According to DFT-PBEsol, GaAl4P5 [Imm2] (at 0.5 GPa) (remark: without LO-TO splitting) has a highest zone-center phonon of 450 cm-1. At the HSE06@PBE level, rhombohedral NaH6TeO6F [R3] (-0.8% [0001] uniaxial strain) shows a computed smallest direct gap of 5.698 eV. According to PET-OMat-S (machine-learned potential), cubic Na2S (biaxially strained by +0.8% in the (001) plane) (remark: without LO-TO splitting) has a highest zone-center phonon of 191 cm-1. At the GW (G₀W₀@PBEsol) level, trigonal GaBP2 [P3m1] (biaxially strained by +1% in the (0001) plane) shows a computed smallest direct gap of 1.629 eV. At the rSCAN level, monoclinic PdNiSi2 [P21/m] (ε_biax = +1.5% in the (001) plane, all other strains zero) shows a computed band gap of 0.00 eV. According to BLYP, monoclinic InGaScAlO6 [Cm] has a volume of 12.6 Å³/atom. According to DFT-r2SCAN, rhombohedral TaW6Mo [R-3m] has a formation energy of -0.06 eV/atom. According to DFT-r2SCAN, a 2D sheet of ZrSnS4 (uniaxial strain of +1.6% in the sheet plane, transverse to the shortest primitive vector) (remark: without LO-TO splitting) has a highest zone-center phonon of 349 cm-1. At the DFT-r2SCAN level, trigonal PdCo [P3m1] shows a magnetic moment of 1.11 μB/atom. In the lab, PdCo (phase not stated) shows a saturation moment per atom of 1.16 μB. At the DFT-PBEsol level, HfGe3Si2N8 [C2] (remark: doubtful) shows a hole mass (harmonic mean over directions) of 1.562 m_e. According to DFT (LDA), ilmenite-type LiTaO3 [R-3] has an electron effective mass of 2.84 m_e. At the PBE+U level, orthorhombic Na2MgCrF7 [Imma] shows a formation energy of -3.30 eV/atom.